First-principles data

| formula | space group | case | method | result |
|---|---|---|---|---|
| Li2TcO3 | C2/m | - | r2SCAN linear response, mean field | mean-field Néel temperature T_N from linear-response theory 1431 K |
| monoclinic Mn₃Re₂Cl₁₄ | C2, No. 5 | - | r2SCAN+rVV10 | magnetization M 0.5 μ_B/atom |
| orthorhombic CsAgMnO₃ | Pbcm, No. 57 | - | r2SCAN+U | volume 17 A^3/atom |
| Cs2PtI6 | Fm-3m | - | rev-vdW-DF2 | volumetric mass density 5.59 g/cm³; signed distance to the hull of all other phases (positive above) -68 meV atom⁻¹ |
| cubic YPt₅ | F4̄3m, No. 216 | - | r²SCAN | formation energy per atom -0.7 eV/atom |
| tetragonal LiNiF₄ | I4₁md, No. 109 | - | r²SCAN | volume 10 A^3/atom |
| cubic GdMgPd₂ | Fm3̄m, No. 225 | compare: mixture | PBEsol | electronic band gap from the PBE functional revised for solids (PBEsol) 0.00 eV |
| tetragonal europium hydride chloride (EuHCl) | P4/nmm, No. 129 | - | HSE06 | Eg^HSE06 2.28 eV |
| NaZnP | P4/nmm | - | PBE | formation energy per atom -0.4 eV/atom |
| tetragonal ZnCo₄O₅ | I4̄m2, No. 119 | - | HSE06 | volume 12 A^3/atom |
| orthorhombic TaCo₄P₃ | Imm2, No. 44 | - | r²SCAN | volume 12 A^3/atom |
| trigonal SrZn₂N₂ | P3̄m1, No. 164 | - | r²SCAN | volumetric mass density 6.10 g/cm³; signed distance to the hull of all other phases (positive above) -24 meV atom⁻¹; cohesive energy 3.29 eV/atom |
| orthorhombic lithium hydrogen sulfide (LiHS) | Ama2, No. 40 | start: r²SCAN | G0W0@r2SCAN | minimum direct band gap Eg (G0W0 on r2SCAN) 6.30 eV; lowest direct bandgap relative to the fundamental bandgap (one-shot GW from r2SCAN) 0.00 eV |
| rhombohedral LuBiSe₃ | R3m, No. 160 | - | HSE06 | calculated band-gap energy 1.6 eV |
| cubic V₆NiGa | Pm3̄, No. 200 | - | r2SCAN+rVV10 | largest local moment 0.31 μ_B; magnetic polarization J 0.32 T; absolute DOS spin polarization at EF 39 %; energy gain of the FM state over the most stable alternative spin configuration 9 meV per magnetic atom |
| NiBe2 | P6422 | - | r²SCAN | formation energy per atom -0.3 eV/atom |